Calculated properties

Within rev-vdW-DF2, a sheet of NbMoS4 (under +4% of biaxial strain in its plane) is found to have a density of states within about 0.4 eV of the Fermi energy of 0.512 states/eV per atom. An ultrathin sheet of WMoS2Se2 (No. 10) (layer number N = 1) was studied in HSE06+D3, where its cleaving energy equals 0.4 J/m^2. Within r²SCAN+rVV10, W substituting for Tc (W_Tc) in TcBr3 (No. 59) (x_W = 12.5%) is found to have a density of states within about 0.4 eV of the Fermi energy of 0.847 states/eV per atom. Co substituting for Pd (site 1 of 3) in Pd2Au3Cu (C2/m) (1 in 12) was studied in r2SCAN meta-GGA, where its cell length a equals 4.010 angstrom, its lattice constant b equals 12.15 angstrom, its unit-cell parameter c equals 7.675 angstrom, its doped-site bond distance d_avg, averaged over the 12 nearest neighbours equals 2.815 angstrom and its ΔV/V (per-atom volumes) equals -0.415 %. Within HSE06 hybrid DFT, SrCa3Pd4Cu2Ge6 (No. 8) is found to have a formation energy per atom of -0.7 eV atom⁻¹. Within MACE-MPA-0 (machine-learned potential), Pt substituting for Ni (Pt_Ni) in Fe2NiB2 (No. 127) (1 out of 8) is found to have a ΔE_sub of 0.8 eV. Within r2SCAN meta-GGA, a neutral Si antisite on the Ge site (Si_Ge) (site 5 of 5) in Si8Ge5Sn3 (No. 156) (64-atom cell, μi = μi(pure element)) is found to have a formation enthalpy of 0.0 eV. Within TM, a neutral vacancy on the Se sublattice (V_Se) (site 2 of 3) in Hf2TaSe3Te3 (No. 156) (36-atom cell, μi = μi(pure element)) (remark: doubtful: it includes the strain energy of another functional's geometry) is found to have a formation enthalpy of 4.2 eV. Within HSE06 hybrid DFT, Ga substituting for Zn (Ga_Zn) (site 1 of 2) in La4Zn3Si5 (No. 187) (1 out of 9) is found to have a density of states within about 0.4 eV of the Fermi energy of 0.350 states/eV per atom. an InAl4PSb4(1 0 0) slab (No. 82) (14.4 Å thick) was studied in r2SCAN meta-GGA, where its γ_surf equals 1.0 J/m^2. S substituting for Se in Ba4BiSe2 (I41/amd) (1 in 8) was studied in r2SCAN meta-GGA, where its ΔE_sub equals -0.1 eV. Within DFT (PBEsol), Y substituting for La (Y_La) in La2RuNi3 (No. 166) (1 out of 8) is found to have a density of states within about 0.4 eV of the Fermi energy of 0.821 states/eV per atom. Pb substituting for Si (Pb_Si) in LaRh6Si3Sb (No. 187) (1 out of 9) was studied in r2SCAN meta-GGA, where its cell length a equals 7.265 angstrom, its unit-cell parameter c equals 3.914 angstrom, its doped-site bond distance d_avg, averaged over the 10 nearest neighbours equals 2.875 angstrom and its ΔV/V (per-atom volumes) equals 2.660 %. Within MACE-MPA-0 (machine-learned potential), a FeCo5(10-10) slab (No. 189) (3.7 Å thick) is found to have a γ_surf of 2.6 J/m^2. Within PBEsol+U, Sn substituting for Cr in MnZnCr4S8 (I-4m2) (1 in 8) (remark: doubtful: the moment doesn't fit the electron count, so bands are partly filled on this k-mesh) is found to have a total magnetic moment per cell of 11.11 Bohr magnetons and a largest atomic spin magnetic moment of 4.464 Bohr magnetons. Measurements on undoped Cu2HgGeS4 (high-temperature orthorhombic, Pmn21) find a band gap of 1.6 eV. Se substituting for Hg (Se_Hg) in stannite Cu2HgGeS4 (No. 121) (1 out of 4) was studied in HSE06 hybrid DFT, where its calculated largest Eg near the Fermi energy equals 1.242 eV and its calculated HOMO-LUMO energy gap ΔEHL equals 1.242 eV.